Task: estimate the harmonic transition-state theory on optB88-vdW//rev-vdW-DF2 result for the surface reaction CH3OH(ads) → CH2OH(ads) + H(ads) on Cp-covered Ru(10-15) (1.8 Cp nm⁻²) (A = 1.69 nm²) (remark: the same calculation in rev-vdW-DF2 missed its lab check on clean surfaces' barriers; the barrier may be too high, as the path starts above the reactants' lowest state).
Answer: log10(kf/s⁻¹) at 200 °C 4.7, log10(kf/s⁻¹) at 300 °C 5.9, log10(kf/s⁻¹) at 400 °C 6.8 and log10 of the reverse rate constant in s⁻¹ at 300 °C, per site at unit coverages 3.6

Q: What does harmonic transition-state theory on optB88-vdW//rev-vdW-DF2 give for the reaction Zr(CH3CH(CH2)CH3)CpCl2* → Zr(CH3C(CH2)CH3)CpCl2* + H* on Al-terminated D023-ZrAl3(110) (remark: the same calculation in rev-vdW-DF2 missed its lab check on barriers; the barrier may be too low, as DFT didn't follow the whole path)?
A: The log10(kf/s⁻¹) at 200 °C is 9.5, the log10(kf/s⁻¹) at 300 °C is 10.1 and the log10(kf/s⁻¹) at 400 °C is 10.5.

Q: What does harmonic transition-state theory on rev-vdW-DF2 give for Ir(CH2CHCH2)(CO)3* → Ir(CH2CCH2)(CO)3* + H* on Ir(111) precovered with 3.1 CH2CHCH2/nm² (A = 1.61 nm²) (remark: this method missed its lab check on clean surfaces' barriers; a bond is so stretched that an adsorbate may be little more than its pieces; a ligand is bound by another atom than usual; the barrier may be far too high, as the path may not begin at the reactant's lowest pose; may be too fast, as any rise to the separated fragments isn't counted)?
A: The log10(kf/s⁻¹) at 200 °C is 9.5, the log10(kf/s⁻¹) at 300 °C is 10.2 and the log10(kf/s⁻¹) at 400 °C is 10.6.

Task: estimate the harmonic transition-state theory on optB88-vdW//rev-vdW-DF2 result for the reaction Rh(hfac)(CO)2* → Rh(CF3C(O)CC(CF3)O)(CO)2* + H* on Rh(211) precovered with 4.5 Si per nm² (1.78 nm² cell, hfac: hexafluoroacetylacetonate) (remark: the same calculation in rev-vdW-DF2 missed its lab check on clean surfaces' barriers; may be too fast, as any rise to the separated fragments isn't counted).
Answer: log10(kf/s⁻¹) at 200 °C 3.8, log10(kf/s⁻¹) at 300 °C 5.4, log10(kf/s⁻¹) at 400 °C 6.5 and log10 of the probability of reaction per surface impingement from the gas at 300 °C 0.0